DFT results

## I9OsRe2 (P2_1/m, #11)
r2SCAN+rVV10 results
magnetic moment: 0.00 μB/atom

## GeNb2Te4(001) (P-1, #2)
r2SCAN+rVV10 results
surface energy: 0.17 J/m2

## BrNdRe (R-3m, #166)
rev-vdW-DF2 results
formation energy: -0.86 eV/atom

## As3Sn (R-3m, #166)
r2SCAN+rVV10 results
magnetic moment: 0.00 μB/atom

## ordered Hg0.5Zn0.5Se (Pna2_1, #33)
r2SCAN+rVV10 results
volume: 25.4 Å³/atom

## CeHfO4 (Fd-3m, #227)
r2SCAN meta-GGA results
bulk modulus: 227 GPa

## MgNiSc2Te4 (Fd-3m)
HSE06 hybrid DFT results
calculated band gap: 0.00 eV

## BeMg2Te4Zn (I-42m, #121)
HSE06 with spin-orbit coupling where it matters, at 300 K results
density-of-states mass of the holes in HSE06: 0.59 mₑ

## Ba2Mg2Sb2Te (R-3m), (01-15) surface
r2SCAN+rVV10 results
ionization potential: 4.01 eV

## Be7Cs2FeHf8Te8 (P1, #1)
r2SCAN+rVV10 results
shear modulus: 28 GPa
Young's modulus: 70 GPa

## 2H-barium nickel trioxide (P6_3/mmc, #194), start: r²SCAN
G0W0 from r2SCAN results
least direct gap by G0W0 from r2SCAN: 2.99 eV
excess of the least direct gap over the band gap by G0W0 from r2SCAN: 0.08 eV

## C27W26 (P-6m2, #187), H interstitial defect (H_i)
r2SCAN meta-GGA results
binding energy of one added H atom: 0.36 eV
volume that one added H atom takes up: 1.3 Å³
change of the cell's net moment with one H atom added: 0.00 μB